DFT results

Task: estimate the r2SCAN result for a (101)-oriented surface of monoclinic LiMnPd14S16 (No. 5).
Answer: γ_surf 0.8 J/m²

Q: What does r2SCAN give for the (100) surface of MgGeO3 (C2/m)?
A: The γ_surf is 0.4 J/m².

Task: estimate the PBEsol result for a (001)-oriented surface of tetragonal Y4GaThS4 (No. 87).
Answer: γ_surf 0.8 J/m²

Task: estimate the r2SCAN result for a (100)-oriented surface of monoclinic FeGe16Si6O44(PO4) (No. 5).
Answer: γ_surf 1.0 J/m²

Task: estimate the r2SCAN result for a (11-20)-oriented surface of rhombohedral CoAlO3 (No. 148) (NSP calculation).
Answer: γ_surf 2.4 J/m²

Q: What does r²SCAN+rVV10 give for a (110)-oriented surface of orthorhombic OsGe2 (No. 64)?
A: The γ_surf is 1.4 J/m².

Task: estimate the PBEsol result for a (10-13)-oriented surface of hexagonal UPt3 (No. 194).
Answer: γ_surf 1.8 J/m²

Q: What does r2SCAN give for a (102)-oriented surface of tetragonal W4ReB2P (No. 140)?
A: The γ_surf is 2.3 J/m².

Task: estimate the r2SCAN result for the (301) surface of ZnSbTe (Pnma).
Answer: γ_surf 0.2 J/m²

Task: estimate the r²SCAN+rVV10 result for a (011)-oriented surface of orthorhombic Li2MgSnSe4 (No. 39).
Answer: γ_surf 0.7 J/m²

Q: What does r²SCAN+rVV10 give for a (102)-oriented surface of tetragonal MgIn2SiP4 (No. 121)?
A: The γ_surf is 0.9 J/m².

Q: What does r2SCAN give for a (10-11)-oriented surface of trigonal Li2Ca11Mg21Ga2O36 (No. 156) (remark: may be polar)?
A: The γ_surf is 2.1 J/m².